DFT results

When a gain peak (mostly the symmetric C-H stretch of CH2 bonded to two C) in the infrared difference spectrum (after less before, reacting groups only, field normal to the surface, 20 cm-1 line width) of the step Ru(chd)(CO)3 → Ru(chd)(CO)2* + CO (chd = 1,3-cyclohexadiene) on hydroxylated α-Al2O3(0001) with a bridging OH density of 15.3 nm⁻² (A_cell = 1.4 nm²) is calculated with r²SCAN+rVV10 (remark: not checked against measurements; the product may have lower forms), the integrated absorption intensity A gained per cell, as for one IR line of equal height is 50 km/mol.
We ran r²SCAN+rVV10 on a gain peak (mostly the antisymmetric N-C stretch of CH3 bonded to N) in the infrared difference spectrum (after less before, reacting groups only, field normal to the surface, 20 cm-1 line width) of the step Zr-O-H* + Hf(NMe2)4 → Zr-O-Hf(NMe2)3* + HNMe2 (earlier: ZrCl4 binds at O-H and loses Cl as HCl, then H2O replaces the grafted group's Cl with OH, releasing HCl (three times)) on (101)-oriented alpha-cristobalite SiO2 with 4.9 Q3 Si-OH surface sites per nm² (A_cell = 1.6 nm²) (remark: not checked against measurements; the product may have lower forms) and found that its integrated absorption intensity A gained per cell, as for one IR line of equal height is 15 km/mol.
We ran r²SCAN+rVV10 on a gain peak (mostly the antisymmetric N-C stretch of CH3 bonded to N) in the infrared difference spectrum (after less before, reacting groups only, field normal to the surface, 20 cm-1 line width) of the step S-H* + Hf(NMe2)4 → S-Hf(NMe2)3* + HNMe2 on germanium (100)-(2×1) surface with one SH group and one hydrogen atom per dimer and the groups lined up on one side of the row (A_cell = 1.3 nm²) (remark: not checked against measurements; the product may have lower forms) and found that its integrated absorption intensity A gained per cell, as for one IR line of equal height is 25 km/mol.
When a gain peak (mostly the O-H stretch of OH bonded to Ga and Si) in the infrared difference spectrum (after less before, reacting groups only, field normal to the surface, 20 cm-1 line width) of the step O-SiH2(NHtBu)* + H2O → O-SiH2(OH)* + tBuNH2 (earlier: SiH2(NHtBu)2 binds at O-H and loses NHtBu as tBuNH2) on amorphous InGaZnO4 surface carrying 6.9 × 10¹⁴ OH/cm² (A_cell = 1.2 nm²) is calculated with r²SCAN+rVV10 (remark: not checked against measurements; one small patch, and a learned potential made the glass; the product may have lower forms), the integrated absorption intensity A gained per cell, as for one IR line of equal height is 36 km/mol.
We ran r²SCAN+rVV10 on a gain peak (mostly the symmetric C-H stretch of CH3 bonded to C) in the infrared difference spectrum (after less before, reacting groups only, field normal to the surface, 20 cm-1 line width) of the step N-H* + Hf(NEtMe)4 → N-Hf(NEtMe)3* + HNEtMe on silicon (100)-(2×1) surface with one NH2 group and one hydrogen atom per dimer and the groups lined up on one side of the row (A_cell = 1.2 nm²) (remark: not checked against measurements; the product may have lower forms) and found that its integrated absorption intensity A gained per cell, as for one IR line of equal height is 27 km/mol.
We ran r²SCAN+rVV10 on a gain peak (mostly the N-H stretch of hydrogen-bonded NH2 bonded to Hf and Si; the lower in wavenumber of 2 such) in the infrared difference spectrum (after less before, reacting groups only, field normal to the surface, 20 cm-1 line width) of the step N-HfCl3* + NH3 → N-HfCl2(NH2)* + HCl (earlier: HfCl4 binds at N-H and loses Cl as HCl) on β-Si3N4(0001) with 6.0 NH2 and 6.0 NH per nm² (1.5 nm² cell) (remark: not checked against measurements; the product may have lower forms) and found that its integrated absorption intensity A gained per cell, as for one IR line of equal height is 19 km/mol.
When a gain peak (mostly the C-H stretch of CH bonded to two C and Hf; the lower in wavenumber of 2 such) in the infrared difference spectrum (after less before, reacting groups only, field normal to the surface, 20 cm-1 line width) of the step O-H* + HfCp2Cl2 → O-Hf(C5H5)2Cl* + HCl on hydroxylated monoclinic HfO2(-111), with 2.3 terminal OH and 2.3 bridging OH per nm² (1.3 nm² cell) is calculated with r²SCAN+rVV10 (remark: not checked against measurements; other bonds also changed, which the equation doesn't show; the product may have lower forms), the integrated absorption intensity A gained per cell, as for one IR line of equal height is 13 km/mol.
We ran r²SCAN+rVV10 on a gain peak (mostly the bend of NH bonded to C and two W; the higher in wavenumber of 2 such) in the infrared difference spectrum (after less before, reacting groups only, field normal to the surface, 20 cm-1 line width) of the step aniline → NHPh* + H* (aniline dissociates at a bond to H) on clean W(110) (A_cell = 1.1 nm²) (remark: not checked against measurements; the product may have lower forms) and found that its integrated absorption intensity A gained per cell, as for one IR line of equal height is 1.5 km/mol.
We ran r²SCAN+rVV10 on a gain peak (mostly the C-C stretch of CH bonded to two C and Pt; the higher in wavenumber of 2 such) in the infrared difference spectrum (after less before, reacting groups only, field normal to the surface, 20 cm-1 line width) of the step Pt(MeCp)Me3 → C9H15Pt* + H* (Pt(MeCp)Me3 dissociates at a C-H bond of the ring's methyl) on iridium(111) carrying a quarter monolayer of oxygen in fcc hollows, (2×2) (A_cell = 1.0 nm²) (remark: not checked against measurements; the product may have lower forms) and found that its integrated absorption intensity A gained per cell, as for one IR line of equal height is 2.5 km/mol.